compound & space group & case & theory & remark & substitution energy [eV] \\
\hline
Ti2SiMoC4 & P3m1 & B substituting for C (next to 1 Si and 3 Ti), 1 in 16 & DFT-PBEsol & - & 2.0 \\
Al3In4As2Sb5 & Cm & magnesium substituting for indium (MgIn) (site 3 of 4), 1 in 12 & DFT-PBEsol & - & 0.0 \\
stannite-type HgCu2GeS4 & - & molybdenum substituting for mercury (MoHg), 1 in 4 & TM & doubtful: it includes the strain energy of another functional's geometry & 1.2 \\
Zn6MgS7 & R3m & arsenic substituting for sulfur (AsS) (site 7 of 7), 1 in 21 & PET-OMat-S+D3(BJ) (machine-learned potential) & - & 3.5 \\
Zn3WN4 & Pmn21 & Au substituting for Zn (site 2 of 2), 1 in 12 & DFT-PBEsol & - & 3.7 \\
Au5Eu & P6/mmm & lutetium substituting for europium (LuEu), 1 in 6 & DFT-r2SCAN & doubtful: it includes the strain energy of another functional's geometry & 0.9 \\
orthorhombic InS & - & silver substituting for sulfur (AgS), 1 in 16 & AM05 & doubtful: it includes the strain energy of another functional's geometry & 2.5 \\
Al3AuNi4 & P4/mmm & indium substituting for aluminum (InAl) (site 1 of 3), 1 in 12 & r²SCAN+SOC & - & 1.8 \\